DFT results

ωB97X-D3(BJ) gives the transition state of the gas-phase protolysis Sc(Me-amd)Cp2 + CH3OH → Sc(Me-amd)(CH3O)Cp + CpH (singlet path; Me-amd: N,N'-dimethylacetamidinate) a Sc-C distance (breaking bond) of 2.61 Å, a Mayer bond index of the breaking Sc···C bond of 0.60, a H-O distance (breaking bond) of 1.33 Å, a Mayer bond index of the breaking H···O bond of 0.31, a Sc-O distance (forming bond) of 2.04 Å and a Sc–O Mayer bond order (forming bond) of 0.58.
ωB97X-D3(BJ) predicts that the reactant complex of the gas-phase protolysis Sc(Me-amd)Cp2 + N2H4 → Sc(Me-amd)(NH2NH)Cp + CpH (singlet; Me-amd: N,N'-dimethylacetamidinate) has a Sc-C internuclear distance for the bond broken in going from reactants to products of 2.51 Å, a Sc-C Mayer bond order (bond broken by the reaction) of 1.61, a H-N internuclear distance for the bond broken in going from reactants to products of 1.01 Å, a H-N Mayer bond order (bond broken by the reaction) of 0.94, a Sc-N internuclear distance for the bond formed in going from reactants to products of 2.42 Å and a Mayer bond order of the new Sc–N bond made by the reaction of 0.38.